Computed values

With PBEsol (partly with r²SCAN force constants) + T-matrix and Boltzmann transport, we obtain for Y on Si's site in 4H-SiC (P63mc) (4H polytype, quasi-cubic (k) Si site, charge -1, no free-carrier scattering, 1e20 defects/cm³, averaged over directions) (remark: the same calculation in r2SCAN missed its lab check on dopants that give free carriers; the defect's scattering is probably a little low; from a small supercell, whose images affect the defect strongly) a lattice thermal conductivity (T = 300 K, boundary mean free path Λb = 20 nm) of 24.8 W/mK, a lattice thermal conductivity (T = 300 K, boundary mean free path Λb = 100 nm) of 51.6 W/mK and a lattice thermal conductivity (T = 300 K, boundary mean free path Λb = 1000 nm) of 80.6 W/mK.